When BaAu2GaGe (F222) is calculated with DFT (PBEsol), the atomic volume is 22.4 Å3/atom.